Simulation summary

Zr2CoS4 (space group Cm, No. 8)
functional: DFT-PBEsol
shortest interatomic distance: 2.123 Å

YScO4 (space group Cm, No. 8)
functional: hybrid DFT (HSE06)
shortest interatomic distance: 1.437 Å

ordered InP0.5Sb0.5 (space group Cm, No. 8)
functional: hybrid DFT (HSE06)
shortest interatomic distance: 2.553 Å

SnAsTe3 (space group P2_1/m, No. 11)
functional: DFT-PBEsol
shortest interatomic distance: 2.707 Å

InAl3As3Sb (space group Cm)
functional: hybrid DFT (HSE06)
shortest interatomic distance: 2.450 Å

ordered Mg0.5Zn0.5Se0.75Te0.25 (space group Cm, No. 8)
functional: hybrid DFT (HSE06)
shortest interatomic distance: 2.470 Å

TlFeS2 (space group C2/m, No. 12)
functional: DFT (r2SCAN)
remark: not the ground state; doubtful
shortest interatomic distance: 2.111 Å

Al6P5Sb (space group C2, No. 5)
functional: hybrid DFT (HSE06)
shortest interatomic distance: 2.368 Å

Ge3Se4 (space group C2/m, No. 12)
functional: DFT-PBEsol
shortest interatomic distance: 2.591 Å

AgBi2S3F (space group P21/m)
functional: DFT (r2SCAN)
shortest interatomic distance: 2.466 Å

In2Te (space group C2/m, No. 12)
functional: DFT-PBEsol
shortest interatomic distance: 3.028 Å

V2CuGa (space group P21/m)
functional: DFT (r2SCAN)
shortest interatomic distance: 2.540 Å

TaV2N (space group C2/m, No. 12)
functional: DFT-PBEsol
shortest interatomic distance: 1.937 Å

CaYCuTe3 (space group P2_1/m, No. 11)
functional: hybrid DFT (HSE06)
shortest interatomic distance: 2.681 Å

WAlO4 (space group C2/m, No. 12)
functional: hybrid DFT (HSE06)
shortest interatomic distance: 1.886 Å

Co2Pt2NiAl (space group C2/m, No. 12)
functional: DFT (r2SCAN)
shortest interatomic distance: 2.513 Å

RbTlO (space group C2/m, No. 12)
functional: hybrid DFT (HSE06)
shortest interatomic distance: 2.316 Å

IrRhAl4 (space group C2/m)
functional: DFT (r2SCAN)
shortest interatomic distance: 2.606 Å

BaGdO3 (space group R-3c), (10-10) surface, 3.6 Å film
functional: DFT-PBEsol
remark: doubtful: the cells may differ in a second way, such as a distortion that only some of them made, so their differences needn't come from the stated change
shortest interatomic distance: 2.132 Å

Ba4Sr3Ca2 (space group C2/m, No. 12)
functional: DFT (r2SCAN)
shortest interatomic distance: 3.962 Å

Cd2HgTe3 (space group Cc, No. 9)
functional: hybrid DFT (HSE06)
shortest interatomic distance: 2.840 Å

Ba8ZnGa2 (space group C2/m, No. 12)
functional: DFT-PBEsol
shortest interatomic distance: 3.287 Å

Rh2CoSe6 (space group C2/m)
functional: DFT-PBEsol
shortest interatomic distance: 2.349 Å

TiTa5 (space group P2_1/m, No. 11)
functional: DFT (r2SCAN)
shortest interatomic distance: 2.813 Å

LiInSi2O6 (space group C2/c)
functional: DFT (r2SCAN)
shortest interatomic distance: 1.600 Å

lanthanum diarsenide (space group P2_1/c, No. 14)
functional: DFT (r2SCAN)
shortest interatomic distance: 2.466 Å

HfNbCoSi2 (space group C2/m, No. 12)
functional: DFT (r2SCAN)
shortest interatomic distance: 2.214 Å

Nb5C2 (space group C2/c, No. 15)
functional: DFT (r2SCAN)
shortest interatomic distance: 2.168 Å

RuFeP4 (space group P2/m)
functional: DFT (r2SCAN)
shortest interatomic distance: 2.225 Å

strontium orthosilicate (space group P2_1/m, No. 11)
functional: hybrid DFT (HSE06)
shortest interatomic distance: 1.635 Å

Ir2Al8Ge (space group C2/m, No. 12)
functional: DFT (r2SCAN)
shortest interatomic distance: 2.408 Å

Au3Sn2Bi2 (space group C2/m, No. 12)
functional: DFT (r2SCAN)
shortest interatomic distance: 2.756 Å